First-principles data

The point defect Auᵢ in trigonal Te [P3₁21] was studied in r2SCAN+rVV10, where its Au–Te nearest-neighbour bond length for charge +1 equals 2.59 Å. The point defect Auᵢ in tellurobismuthite (Bi₂Te₃) was studied in HSE06, where its Au–Te nearest-neighbour bond length for charge +3 equals 2.59 Å, its Au–Te nearest-neighbour bond length for charge +1 equals 2.61 Å and its Au–Bi nearest-neighbour bond length for charge -1 equals 2.69 Å.